Simulation summary

Within r²SCAN, BaSc₄S₆ [#63] is found to have an imaginary part of the interband dielectric function at 0.5 eV of 10, an imaginary part of the interband dielectric function at 0.75 eV of 11, an imaginary part of the interband dielectric function at 1 eV of 11, an imaginary part of the interband dielectric function at 1.25 eV of 3.2, an imaginary part of the interband dielectric function at 1.5 eV of 1.9 and an imaginary part of the interband dielectric function at 2 eV of 1.6.
Sr₂Ag₃In₄Ge [#115] was studied in r²SCAN, where its imaginary part of the interband dielectric function at 3 eV equals 10 and its imaginary part of the interband dielectric function at 5 eV equals 4.0.
Within r²SCAN, Ga₃Sn₅ [#123] is found to have an imaginary part of the interband dielectric function at 3 eV of 7.2 and an imaginary part of the interband dielectric function at 5 eV of 2.2.
Mg₂Ti [#164] was studied in r²SCAN, where its imaginary part of the interband dielectric function at 3 eV equals 9.0 and its imaginary part of the interband dielectric function at 5 eV equals 2.4.
Pd₄PtAu₄ [#139] was studied in r²SCAN, where its imaginary part of the interband dielectric function at 0.5 eV equals 54, its imaginary part of the interband dielectric function at 0.75 eV equals 46, its imaginary part of the interband dielectric function at 1 eV equals 38, its imaginary part of the interband dielectric function at 1.25 eV equals 29, its imaginary part of the interband dielectric function at 1.5 eV equals 23 and its imaginary part of the interband dielectric function at 2 eV equals 16.
LiY2Te3 [Immm] was studied in r²SCAN+rVV10, where its imaginary part of the interband dielectric function at 0.5 eV equals 1.1, its imaginary part of the interband dielectric function at 0.75 eV equals 0.67, its imaginary part of the interband dielectric function at 1 eV equals 2.8, its imaginary part of the interband dielectric function at 1.25 eV equals 1.6, its imaginary part of the interband dielectric function at 1.5 eV equals 0.92 and its imaginary part of the interband dielectric function at 2 eV equals 0.98.
Zr₄Cu [#87] was studied in r²SCAN, where its imaginary part of the interband dielectric function at 3 eV equals 16 and its imaginary part of the interband dielectric function at 5 eV equals 8.5.
Within r²SCAN, YCu2Sn [P63/mmc] is found to have an imaginary part of the interband dielectric function at 0.5 eV of 25, an imaginary part of the interband dielectric function at 0.75 eV of 30, an imaginary part of the interband dielectric function at 1 eV of 22, an imaginary part of the interband dielectric function at 1.25 eV of 18, an imaginary part of the interband dielectric function at 1.5 eV of 12 and an imaginary part of the interband dielectric function at 2 eV of 12.
Pt2AgIn [Cmmm] was studied in r²SCAN, where its imaginary part of the interband dielectric function at 0.5 eV equals 15, its imaginary part of the interband dielectric function at 0.75 eV equals 14, its imaginary part of the interband dielectric function at 1 eV equals 17, its imaginary part of the interband dielectric function at 1.25 eV equals 23, its imaginary part of the interband dielectric function at 1.5 eV equals 25 and its imaginary part of the interband dielectric function at 2 eV equals 18.
Within r²SCAN, IrZn₁₅ [#187] is found to have an imaginary part of the interband dielectric function at 0.5 eV of 141, an imaginary part of the interband dielectric function at 0.75 eV of 76, an imaginary part of the interband dielectric function at 1 eV of 44, an imaginary part of the interband dielectric function at 1.25 eV of 28, an imaginary part of the interband dielectric function at 1.5 eV of 27 and an imaginary part of the interband dielectric function at 2 eV of 30.
Within r²SCAN, HfTiSb [#129] is found to have an imaginary part of the interband dielectric function at 3 eV of 13 and an imaginary part of the interband dielectric function at 5 eV of 8.8.
Within r²SCAN, Pd₇Bi₃ [#12] is found to have an imaginary part of the interband dielectric function at 3 eV of 11 and an imaginary part of the interband dielectric function at 5 eV of 7.4.
Y₂Pt₃ZnAl₄ [#115] was studied in r²SCAN, where its imaginary part of the interband dielectric function at 0.5 eV equals 87, its imaginary part of the interband dielectric function at 0.75 eV equals 44, its imaginary part of the interband dielectric function at 1 eV equals 32, its imaginary part of the interband dielectric function at 1.25 eV equals 22, its imaginary part of the interband dielectric function at 1.5 eV equals 23 and its imaginary part of the interband dielectric function at 2 eV equals 10.
NdCuAl [#189] was studied in r²SCAN, where its imaginary part of the interband dielectric function at 3 eV equals 13 and its imaginary part of the interband dielectric function at 5 eV equals 8.2.
Within r²SCAN, Ca2Ir12Si7 [P-6] is found to have an imaginary part of the interband dielectric function at 0.5 eV of 60, an imaginary part of the interband dielectric function at 0.75 eV of 40, an imaginary part of the interband dielectric function at 1 eV of 27, an imaginary part of the interband dielectric function at 1.25 eV of 33, an imaginary part of the interband dielectric function at 1.5 eV of 34 and an imaginary part of the interband dielectric function at 2 eV of 20.
LiAcMgPt₂ [#119] was studied in r²SCAN, where its imaginary part of the interband dielectric function at 0.5 eV equals 75, its imaginary part of the interband dielectric function at 0.75 eV equals 49, its imaginary part of the interband dielectric function at 1 eV equals 37, its imaginary part of the interband dielectric function at 1.25 eV equals 19, its imaginary part of the interband dielectric function at 1.5 eV equals 12 and its imaginary part of the interband dielectric function at 2 eV equals 12.
Within r²SCAN, La₅CoGa₂ [#55] is found to have an imaginary part of the interband dielectric function at 3 eV of 10 and an imaginary part of the interband dielectric function at 5 eV of 5.5.
RhGa₂Al₆ [#189] was studied in r²SCAN, where its imaginary part of the interband dielectric function at 0.5 eV equals 43, its imaginary part of the interband dielectric function at 0.75 eV equals 28, its imaginary part of the interband dielectric function at 1 eV equals 42, its imaginary part of the interband dielectric function at 1.25 eV equals 26, its imaginary part of the interband dielectric function at 1.5 eV equals 25 and its imaginary part of the interband dielectric function at 2 eV equals 48.
Within r²SCAN+rVV10, ikunolite (Bi4S3) [R-3m] is found to have an imaginary part of the interband dielectric function at 3 eV of 22 and an imaginary part of the interband dielectric function at 5 eV of 5.9.
ZrTi2N4 [Cmcm] was studied in r²SCAN, where its imaginary part of the interband dielectric function at 0.5 eV equals 1.0, its imaginary part of the interband dielectric function at 0.75 eV equals 4.0, its imaginary part of the interband dielectric function at 1 eV equals 8.9, its imaginary part of the interband dielectric function at 1.25 eV equals 7.0, its imaginary part of the interband dielectric function at 1.5 eV equals 6.0 and its imaginary part of the interband dielectric function at 2 eV equals 4.0.
YbH2 [Fm-3m] was studied in r²SCAN, where its imaginary part of the interband dielectric function at 3 eV equals 1.6 and its imaginary part of the interband dielectric function at 5 eV equals 3.0.
Within r²SCAN, Mg₂NiRhSb₂ [#72] is found to have an imaginary part of the interband dielectric function at 3 eV of 9.8 and an imaginary part of the interband dielectric function at 5 eV of 7.4.
Within r²SCAN, CuZnSe₂ [#156] is found to have an imaginary part of the interband dielectric function at 3 eV of 0.80 and an imaginary part of the interband dielectric function at 5 eV of 7.7.
Within r²SCAN, Ni4AlSi2 [P21/m] is found to have an imaginary part of the interband dielectric function at 0.5 eV of 74, an imaginary part of the interband dielectric function at 0.75 eV of 49, an imaginary part of the interband dielectric function at 1 eV of 38, an imaginary part of the interband dielectric function at 1.25 eV of 24, an imaginary part of the interband dielectric function at 1.5 eV of 20 and an imaginary part of the interband dielectric function at 2 eV of 13.
Within r²SCAN, Ta₃W₃B₄ [#38] is found to have an imaginary part of the interband dielectric function at 3 eV of 19 and an imaginary part of the interband dielectric function at 5 eV of 14.
In₃S₄ [#227] was studied in r²SCAN, where its imaginary part of the interband dielectric function at 3 eV equals 1.8 and its imaginary part of the interband dielectric function at 5 eV equals 7.5.
NiPdAuIn [#47] was studied in r²SCAN, where its imaginary part of the interband dielectric function at 0.5 eV equals 38, its imaginary part of the interband dielectric function at 0.75 eV equals 71, its imaginary part of the interband dielectric function at 1 eV equals 65, its imaginary part of the interband dielectric function at 1.25 eV equals 43, its imaginary part of the interband dielectric function at 1.5 eV equals 31 and its imaginary part of the interband dielectric function at 2 eV equals 21.
CaMgAuIn [#36] was studied in r²SCAN, where its imaginary part of the interband dielectric function at 0.5 eV equals 44, its imaginary part of the interband dielectric function at 0.75 eV equals 42, its imaginary part of the interband dielectric function at 1 eV equals 35, its imaginary part of the interband dielectric function at 1.25 eV equals 26, its imaginary part of the interband dielectric function at 1.5 eV equals 18 and its imaginary part of the interband dielectric function at 2 eV equals 18.
Sc₃HfIr₄ [#139] was studied in r²SCAN, where its imaginary part of the interband dielectric function at 0.5 eV equals 54, its imaginary part of the interband dielectric function at 0.75 eV equals 28, its imaginary part of the interband dielectric function at 1 eV equals 22, its imaginary part of the interband dielectric function at 1.25 eV equals 23, its imaginary part of the interband dielectric function at 1.5 eV equals 22 and its imaginary part of the interband dielectric function at 2 eV equals 12.
Within r²SCAN, NiPt [#139] is found to have an imaginary part of the interband dielectric function at 0.5 eV of 138, an imaginary part of the interband dielectric function at 0.75 eV of 75, an imaginary part of the interband dielectric function at 1 eV of 48, an imaginary part of the interband dielectric function at 1.25 eV of 38, an imaginary part of the interband dielectric function at 1.5 eV of 33 and an imaginary part of the interband dielectric function at 2 eV of 20.
V5B2As [I4/mcm] was studied in r²SCAN, where its imaginary part of the interband dielectric function at 0.5 eV equals 76, its imaginary part of the interband dielectric function at 0.75 eV equals 58, its imaginary part of the interband dielectric function at 1 eV equals 40, its imaginary part of the interband dielectric function at 1.25 eV equals 32, its imaginary part of the interband dielectric function at 1.5 eV equals 29 and its imaginary part of the interband dielectric function at 2 eV equals 23.
V₃Ru₄Ge [#166] was studied in r²SCAN, where its imaginary part of the interband dielectric function at 3 eV equals 33 and its imaginary part of the interband dielectric function at 5 eV equals 12.